{"compound": "HgMoO4", "space_group": "C2/c", "method": "r2SCAN+rVV10", "magnetic moment per atom [Bohr magnetons per atom]": 0.0}
{"compound": "HgZnTe2", "space_group": "I-42d", "method": "r2SCAN+rVV10", "magnetic moment per atom [Bohr magnetons per atom]": 0.0}
{"compound": "Na₂CuFeO₄", "space_group": "No. 10", "method": "HSE06", "remark": "the magnetic order is undecided", "magnetic moment per atom [Bohr magnetons per atom]": 0.5}
{"compound": "La2CdIn5", "space_group": "I4/mmm", "method": "r2SCAN+rVV10", "magnetic moment per atom [Bohr magnetons per atom]": 0.0}
{"compound": "Lu₂AuHg", "space_group": "No. 225", "method": "r2SCAN", "magnetic moment per atom [Bohr magnetons per atom]": 0.0}
{"compound": "HfTi₅N₅", "space_group": "No. 12", "method": "r2SCAN", "magnetic moment per atom [Bohr magnetons per atom]": 0.0}
{"compound": "PbCu₂TeSe₂", "space_group": "No. 36", "method": "r2SCAN+rVV10", "magnetic moment per atom [Bohr magnetons per atom]": 0.0}
{"compound": "VP₂O₆", "space_group": "No. 15", "method": "r2SCAN+U", "magnetic moment per atom [Bohr magnetons per atom]": 0.0}